Computed values

crystal, space group, system, functional, remark, result
MgHgI4, P21/m, "sheet, 2 layers", PBE+D3(BJ), -, ionization potential 6.14 eV
TaNbO5 (0 1 0), Cm, film thickness 3.8 Å, SevenNet-l3i5 (machine-learned potential), -, surface energy 0.55 J/m²
CuCrBr4, P2/m, "2D sheet, 1 monolayer", r2SCAN+rVV10, -, net magnetic moment 0.56 μB per atom
PdPtSbI (11-20), P3m1, film thickness 8.5 Å, DFT (PBE), -, density of states within about 0.2 eV of the Fermi level 0.436 states/eV per atom
Ge2N2O (0 1 0), Cmc21, film thickness 11.6 Å, PBE+D3, -, electron affinity 4.66 eV
stage-1 LiC6 (10-10), -, film thickness 14.9 Å, DFT (PBEsol), -, density of states within about 0.2 eV of the Fermi level 0.243 states/eV per atom
willemite-II Si3N4, I-43d, "neutral Si vacancy, 28-atom cell, N-rich", DFT-LDA, doubtful: it includes the strain energy of another functional's geometry, formation energy 7.77 eV
CdCl2, R-3m, "2D sheet, 5-layer stack", r2SCAN+D3(BJ), -, ionization potential 8.30 eV
β-Sn, -, -, LDA (VWN), -, density of states within about 0.2 eV of the Fermi level 0.509 states/eV per atom; mean Fermi velocity 12.28 10⁵ m/s
NiSi3P4, I-42m, "neutral fluorine interstitial, 32-atom supercell, referenced to the pure elements", DFT (PBEsol), -, formation energy -0.83 eV
Ni3Sn4 (0 0 1), C2/m, film thickness 10.0 Å, DFT (PBEsol), -, surface energy 1.08 J/m²
SiGeC4N8, P-43m, -, DFT (PBE), -, density 1.382 g/cm³; mean distance to the nearest neighbour 1.284 Å; lattice constant a 6.793 Å; mean distance from Si to its 4 nearest neighbours 1.685 Å; mean distance from Ge to its 4 nearest neighbours 1.779 Å